the gas-phase dissociative electron attachment e⁻ + MeSO3H → SO2(OH) + CH3⁻, parent molecule: methanesulfonic acid
functional: CCSD(T)//ωB97X-D3(BJ)
remark: not checked against measurements
reaction threshold energy from thermochemistry at 0 K: 3.27 eV

gas-phase dissociative ionization e⁻ + AlCl2(NMe3) → AlCl(NMe3)⁺ + Cl + 2 e⁻
functional: B2GP-PLYP-D3(BJ)//ωB97X-D3(BJ)
remark: not checked against measurements
reaction threshold energy from thermochemistry at 0 K: 10.54 eV

the gas-phase dissociative ionization e⁻ + MoO(OH) → MoO + OH⁺ + 2 e⁻
functional: B2GP-PLYP-D3(BJ)//ωB97X-D3(BJ)
remark: not checked against measurements
reaction threshold energy from thermochemistry at 0 K: 17.96 eV

process SiF(OSiH3)(g) + e⁻ → SiF(g) + SiH3O⁺(g, rearranged) + 2e⁻
functional: PBE0-D3(BJ)//ωB97X-D3(BJ)
remark: not checked against measurements
reaction threshold energy from thermochemistry at 0 K: 11.74 eV

the gas-phase ion-pair formation e⁻ + As(OMe) → As⁻ + OCH3⁺ (rearranged) + e⁻
functional: r2SCAN-D4//ωB97X-D3(BJ)
remark: not checked against measurements
reaction threshold energy from thermochemistry at 0 K: 9.24 eV

the gas-phase dissociative electron attachment e⁻ + ScCl2I → ScCl2 + I⁻
functional: ωB97M-V//ωB97X-D3(BJ)
remark: not checked against measurements; unsure, as CCSD(T) disagrees
reaction threshold energy from thermochemistry at 0 K: 0.59 eV

gas-phase electron-impact dissociative ionization e + SiHBrI → SiHI⁺ + Br + 2e
functional: ωB97M-V//ωB97X-D3(BJ)
remark: not checked against measurements
reaction threshold energy from thermochemistry at 0 K: 11.28 eV

gas-phase dissociative attachment (e + Ru(CO)2(NH3) → CO + Ru(CO)(NH3)⁻)
functional: CCSD(T)//ωB97X-D3(BJ)
remark: not checked against measurements; spin-contaminated
reaction threshold energy from thermochemistry at 0 K: 1.20 eV